DFT results

Q: What does HSE06 hybrid DFT give for rhombohedral ordered LiMg₀.₅Zn₀.₅N (R3m, #160)?
A: The theoretical band gap is 2.6 eV.

Q: What does GW (G0W0@r2SCAN) give for Li3N (P6/mmm)?
A: The theoretical band gap is 2.3 eV.
Measurements on it find a band gap of 2.2 eV (300 K).

Q: What does HSE06 hybrid DFT give for BaTe2O6 (Cmcm)?
A: The theoretical band gap is 3.4 eV.

Q: What does r2SCAN meta-GGA give for hexagonal Hf₂Fe₃Si (P6₃/mmc, #194)?
A: The theoretical band gap is 0.0 eV.

Q: What does HSE06 hybrid DFT give for orthorhombic Ca₃C₃Cl₂ (Cmcm, #63)?
A: The theoretical band gap is 2.0 eV.

Task: estimate the r2SCAN meta-GGA result for AlGeS (R-3m).
Answer: theoretical band gap 0.7 eV

Q: What does r2SCAN meta-GGA give for cubic LaTiO₃?
A: The theoretical band gap is 0.0 eV.
Experimentally, LaTiO3 (orthorhombic perovskite, Pbnm, Pnma) has a band gap of 0.2 eV.

Q: What does HSE06 hybrid DFT give for rhombohedral BiMgO₃ (R3, #146)?
A: The theoretical band gap is 2.0 eV.

Task: estimate the HSE06 hybrid DFT result for rhombohedral In₄SnSe₈ (R3m, #160).
Answer: theoretical band gap 0.5 eV

Task: estimate the HSE06 hybrid DFT result for orthorhombic Mg₂OsH₄ (Cmcm, #63).
Answer: theoretical band gap 2.3 eV

Task: estimate the LAK result for trigonal CaBe₂P₂ (P-3m1, #164).
Answer: theoretical band gap 1.3 eV

Q: What does r2SCAN meta-GGA give for monoclinic NaZr₂Te₄ (P2/m, #10)?
A: The theoretical band gap is 0.0 eV.

Q: What does r2SCAN meta-GGA give for orthorhombic Li₂S₂O₇ (Pnma, #62)?
A: The theoretical band gap is 6.6 eV.

Q: What does HSE06 hybrid DFT give for CeZrF7 (P21)?
A: The theoretical band gap is 4.4 eV.

Task: estimate the HSE06 hybrid DFT result for rhombohedral CsK₂Au₃Sb₂ (R-3m, #166).
Answer: theoretical band gap 1.3 eV

Q: What does HSE06 hybrid DFT give for cubic TlPaO₃ (Fd-3m, #227)?
A: The theoretical band gap is 2.1 eV.

Q: What does r2SCAN meta-GGA give for CoRh2Se4 (C2/m)?
A: The theoretical band gap is 0.0 eV.

Q: What does GW (G0W0@r2SCAN) give for rhombohedral TlYS₂ (R-3m, #166)?
A: The theoretical band gap is 2.5 eV.

Task: estimate the HSE06 hybrid DFT result for rhombohedral Hg₃In₂Se₆ (R3, #146).
Answer: theoretical band gap 0.9 eV

Task: estimate the r2SCAN meta-GGA result for tetragonal ZnGa₂SiAs₄ (I-42m, #121).
Answer: theoretical band gap 1.3 eV

Q: What does HSE06 hybrid DFT give for monoclinic CsTa(PO₄)₂ (C2/m, #12)?
A: The theoretical band gap is 5.1 eV.

Task: estimate the HSE06 hybrid DFT result for orthorhombic ordered MgGe₀.₅Si₀.₅N₂ (Pmn2₁, #31).
Answer: theoretical band gap 4.0 eV

Task: estimate the HSE06 hybrid DFT result for orthorhombic BaErCuSe₃ (Cmcm, #63) (remark: 4f levels left out).
Answer: theoretical band gap 1.8 eV

Task: estimate the HSEsol result for orthorhombic Sr₃Mg₂Al₉ (Immm, #71).
Answer: theoretical band gap 0.0 eV

Task: estimate the HSE06 hybrid DFT result for tetragonal LiBeP (P4/nmm, #129).
Answer: theoretical band gap 1.8 eV

Q: What does HSE06 hybrid DFT give for rhombohedral ordered K₁.₅Li₁.₅P (R-3m, #166)?
A: The theoretical band gap is 1.9 eV.

Q: What does r2SCAN meta-GGA give for cubic Fe₂GaSi (Fm-3m, #225)?
A: The theoretical band gap is 0.0 eV.

Q: What does HSE06 hybrid DFT give for orthorhombic ZnGaPS (Pmm2, #25)?
A: The theoretical band gap is 1.7 eV.

Q: What does HSE06 hybrid DFT give for tetragonal ordered Hg₀.₂₅Cd₀.₇₅Te (I-42m, #121)?
A: The theoretical band gap is 1.1 eV.
In experiments on Hg0.25Cd0.75Te (alloy, F-43m), the optical gap is 1.15 eV (film, electrodeposited as x = 0.72, annealed at 300 C with Hg loss, optical absorption).

Q: What does r2SCAN meta-GGA give for tetragonal CaZrMn₄Si₄ (P4/mmm, #123)?
A: The theoretical band gap is 0.0 eV.

Q: What does HSE06 hybrid DFT give for tetragonal VRe₂O₉ (P4/ncc, #130)?
A: The theoretical band gap is 3.6 eV.

Task: estimate the HSE06 hybrid DFT result for chalcopyrite CdSnP2 (I-42d).
Answer: theoretical band gap 1.2 eV
Experimentally, CdSnP2 (I-42d) has a band gap of 1.17 eV (chalcopyrite, 298 K, direct).